Within PBEsol ΔSCF on r²SCAN+rVV10 geometries, a surface Ru atom (bonded to 6 Al and 4 Ru, and to Si of the adsorbate; level with the adsorbate-free surface's top heavy atom) beside reacted SiCl4 (split into Cl2Si (on Ru) and 2 × Cl (on Al and Ru)) on clean RuAl(110) slab (θ = 1.00 nm⁻²) (remark: its lab check passed, but had no case like this; other products may be lower) is found to have a XPS chemical shift of Ru 3d5/2 from the substrate component of 0.32 eV.